We ran DFT-HSE06 on CN3Zr4 (space group Pmmm) and found that its compression modulus is 264 GPa.